compound; symmetry; system; theory; remark; result
Si(111):H with one H per top Si; -; etch step F2(g) → F (on a further H) + F (on a further Si), with the surface's Si-H parted, which frees HF (the first reaction of F2 near the Si-H end group's bond of (*Si)3SiH), 1.15 nm² supercell; RPBE//r2SCAN+rVV10; not checked against measurements; E(product) − E(separated reactants) -6.22 eV
La3Li4Ge4; Immm; relaxed using the r2SCAN functional, a the shortest axis and c the longest; HSE06 + Boltzmann transport with a constant mean free path; "the same calculation in r2SCAN missed its lab check; so anisotropic that a polycrystal's value can lie far from the mean"; "apparent carrier concentration from the magnitude of the mean Hall coefficient at 295 K 0.827 ×10²² cm⁻³; ratio of Hall mobility to mean free path (in nm) at 295 K 2.13 cm²/Vs"
thermal ALD of Ni2Si on Ni-terminated δ-Ni2Si(100) (axes b < a < c) from Ni(tmeda)Cl2, then SiH2Cl2; -; doses: 10 Pa for 2 s then 100 Pa for 10 s, with 5 s purges, tmeda: tetramethylethylenediamine; a mean-field microkinetic model on optB88-vdW//rev-vdW-DF2 (worse than guessing on published processes); "this model missed its lab check; growth from the precursor alone may be false; the model has no sink for the precursor's carbon, so any that stays limits growth; some by-products' volatility is assumed; saturation is unsure, as dense layers rebuild the surface; unlimited, CVD-like growth from an endless supply of gas, off the film's composition; the amount may depend on the film's assumed reach"; "net Ni GPC at 300 °C 43 atoms/nm²; net Si GPC at 300 °C 87 atoms/nm²"
pristine W(110); -; "reaction iPrOH → C3H7O* + H* (by C-H scission; iPrOH = isopropanol), surface cell area 1.13 nm²"; rev-vdW-DF2//r2SCAN+rVV10; "r2SCAN+rVV10 missed its lab check on barriers; a lower path may exist"; "ΔE‡ (from the adsorbed state) 0.67 eV; apparent activation energy relative to the separated reactants -0.36 eV"
reaction ZrCl4(AsH3)(g) → ZrCl3(AsH3)(g) + Cl(g); -; -; PBE0-D3(BJ)//ωB97X-D3(BJ); not checked against measurements; bond strength (BDE, 0 K) 4.69 eV
reaction Ru(NH2)3(g) + e⁻ → Ru(NH2)2⁺(g) + NH2⁻(g) + e⁻; -; -; r2SCAN-D4//ωB97X-D3(BJ); not checked against measurements; thermochemical threshold at 0 K 10.02 eV
C substituting for O in an orthorhombic Hf0.5Zr0.5O2 stack between TiN(111) electrodes with 5.6 nm⁻² excess O; -; site coordinated to 3 Ti and 1 Zr, 1.4 Å from the electrode's surface plane at interface 2, 6.3×10¹³ cm⁻²; LAK; one site in one model; "Bader charge transfer from defect to electrode, in electrons gained by the electrode -0.60; Q_Bader(C) -2.01 e"
Rh; Fm-3m; free-standing 1.1 nm thick (111) film, 5 atomic layers, with 8 F atoms/nm² adsorbed in an ordered layer on the top face, 300 K, current along [10-1]; PBEsol on rescaled r2SCAN geometries; "not checked against measurements; for the clean film: functionals differ widely on its moments"; ballistic conductance normalized to the clean-film value in the same crystallographic direction 0.795